O adatom on a freestanding 1T-phase PtS<sub>2</sub> monolayer was studied in dielectric-dependent range-separated hybrid r2SCAN (remark: a charge is only barely stable), where its equilibrium charge state at midgap equals 0.00 e, its upper end of the range of stable charges equals 1 e and its q<sub>min</sub> (stable charge states) equals -1 e.
H<sub>i</sub> in AlMo<sub>3</sub> (No. 223) (other low-energy H position, CN = 4 (Mo), 1.75 Å to the nearest regular Mo lattice site) was studied in r2SCAN, where its lowest of the three local vibrational mode energies of H (host atoms fixed) equals 146 meV, its ħω_2 of H in the frozen host (ω<sub>1</sub> ≤ ω<sub>2</sub> ≤ ω<sub>3</sub>) equals 146 meV and its highest vibrational mode energy ħω of H (host atoms fixed) equals 225 meV.
Within HSE06-D3(BJ)//r2SCAN+rVV10, the reaction O-H* + Ru(dmpd)2 → O-Ru(dmpd)* + Hdmpd (Ru(dmpd)2 = bis(2,4-dimethylpentadienyl)ruthenium) at a full inhibitor layer of acetic acid (bound by AcOH + OH* → C2H3O2* + H2O; 0.7 per nm²) on methylated a-SiO<sub>2</sub> representing SiOCH, with surface densities of 2.8 nm⁻² for Si-CH<sub>3</sub> and 1.4 nm⁻² for OH (simulation cell cross-section 1.45 nm²) (remark: not checked against measurements; a higher saddle may lie on the way; from a constrained structure, not a true saddle; one patch of a glass that a learned potential made; the slab may have a lower form; the true top may be higher) is found to have a transition-state level, with the zero of energy at the separated reactants of 2.00 eV, a ΔE‡ (from the adsorbed state) of 2.72 eV and a ΔE‡ shift of the TS level by the inhibitor (inhibited − uninhibited, best site on each) of 1.64 eV.
Within PBEsol, molybdenum (No. 229) (sheared along [1-11] on (110), cell otherwise free to relax) is found to have a Cauchy shear stress τ under 1.4% shear deformation of 1.96 GPa, a Cauchy shear stress τ under 3.5% shear deformation of 4.81 GPa, a Cauchy shear stress τ under 7% shear deformation of 9.12 GPa, a Cauchy shear stress τ under 10.5% shear deformation of 12.8 GPa, a Cauchy shear stress τ under 14% shear deformation of 15.2 GPa and a Cauchy shear stress τ under 17.5% shear deformation of 16.5 GPa.